First-principles data

Compound; Space group; System; expt.; Method; Work function Φ [eV]
(100)-oriented MgScZr surface; P4/nmm; 8.0 Å thick film; -; HSE; 3.2
(10-10)-oriented BaGa₅ surface; P6/mmm; 7.9 Å thick film; -; BEEF-vdW; 4.1
ordered In₀.₇₅Ga₀.₂₅Se₀.₇₅S₀.₂₅; -; gallium-site lead in a sheet, site fraction 1/4; -; HSE; 5.1
(11-20)-oriented Sc₂Zn₂Zr₃ surface; R3m; 9.5 Å thick film; -; HSE; 3.7
(001)-oriented Pd₂Ti surface; I4/mmm; 12.9 Å thick film; -; optB88-vdW; 4.6
(100)-oriented PtSi₂Zr₂ surface; P4/mbm; 9.5 Å thick film; -; HSE; 3.5
In₂La₆Sb; -; (10-10)-oriented film, approximately 8 Å thick, indexed in the ordered unit cell, with Zn on the outermost In sites; -; PBEsol+SOC; 2.9
(110)-oriented AgCu₅ surface; P4/mmm; 5.6 Å thick film; -; HISS; 4.4
(100)-oriented BiMg₈ surface; I4/mmm; 9.7 Å thick film; -; WC; 3.0
(010)-oriented Al₂Ge₂Sr₃ surface; Immm; 7.2 Å thick film; -; GGA-PBEsol; 3.3
(101)-oriented CuSr₂ surface; I4/mcm; 12.9 Å thick film; -; mBEEF; 2.6
(110)-oriented C54 titanium disilicide surface; Fddd; 6.2 Å thick film; TiSi2 (Fddd): work function = 4.1 eV; GGA-PBEsol; 4.7